DFT results

formula & space group & theory & D(E) averaged from about 0.2 eV below to about 0.2 eV above E$_F$ [states/eV per atom] \\
\hline
Si5CGe4 & R3m & GFN1-xTB (tight binding) & 0.063 \\